Computed values

According to r2SCAN, a neutral Ga monovacancy (V$_{Ga}$) (4-fold site) in K$_2$Ga$_3$ in I4/mmm (30-atom cell, K-rich) has a defect formation energy of 1.07 eV.
At the PBEsol level, a neutral H interstitial defect (H$_{i}$) in spinel cadmium gallium oxide in Fd$\bar{3}$m (28-atom cell, from the pure elements) shows a defect formation energy of 1.36 eV.
According to MACE-MPA-0 (machine-learned potential), a neutral Cu monovacancy (V$_{Cu}$) (9-fold site) in Hf$_3$Cu$_4$Ge$_2$ in P$\bar{6}$2m (27-atom cell, from the pure elements) has a defect formation energy of 1.19 eV.
According to PBE+D2, a neutral As monovacancy (V$_{As}$) in Ga$_3$P$_2$As in I$\bar{4}$m2 (30-atom cell, from the pure elements) (remark: doubtful: it includes the strain energy of another functional's geometry) has a defect formation energy of 2.61 eV.
At the PET-OMat-S+D3(BJ) (machine-learned potential) level, a neutral In monovacancy (V$_{In}$) in ordered In$_{0.5}$Ga$_{0.5}$Te in P$\bar{6}$m2 (32-atom cell, from the pure elements) shows a defect formation energy of 1.87 eV.
According to WC, a neutral O monovacancy (V$_{O}$) (site 2 of 4) in LiNiP$_2$O$_7$ in C2 (33-atom cell, from the pure elements) (remark: doubtful: it includes the strain energy of another functional's geometry) has a defect formation energy of 1.41 eV.
At the PBEsol level, neutral S on the Mo site (S$_{Mo}$) (next to 2 S and 4 Se) in WMo$_3$S$_6$Se$_2$ in Pmm2 (24-atom cell, from the pure elements) (remark: doubtful: it includes the strain energy of another functional's geometry) shows a defect formation energy of 5.29 eV.
According to PBE+D3(BJ), neutral As on the N site (As$_{N}$) in Al$_3$N$_2$As in Imm2 (30-atom cell, from the pure elements) (remark: doubtful: it includes the strain energy of another functional's geometry) has a defect formation energy of 2.98 eV.